Simulation summary

Sn<sub>3</sub>Si<sub>4</sub>Ge<sub>7</sub> (space group #160), R3m order with 43% unlike pairs
functional: AM05
energy relative to the R3m order with 29% unlike pairs: -0.511 meV/atom